DFT results

1. tetragonal SnMnZnO<sub>4</sub> (space group P4<sub>1</sub>22, #91): r2SCAN+U mass density 5.93 g/cc, energy relative to the most stable decomposition products -2 meV per atom
2. rock salt ScSe: r2SCAN+rVV10 mass density 5.11 g/cc, energy relative to the most stable decomposition products 33 meV per atom, E<sub>coh</sub> 5.29 eV atom⁻¹, DOS at E<sub>F</sub> 0.59 per eV per atom
3. triclinic IrPa<sub>3</sub>Li<sub>12</sub>Se<sub>16</sub> (space group P1, #1): r2SCAN mass density 5.40 g/cc, energy relative to the most stable decomposition products 62 meV per atom, E<sub>coh</sub> 3.99 eV atom⁻¹
4. rhombohedral SrGeB<sub>2</sub>O<sub>6</sub> (space group R-3, #148): r2SCAN mass density 4.26 g/cc, energy relative to the most stable decomposition products 14 meV per atom, E<sub>coh</sub> 6.10 eV atom⁻¹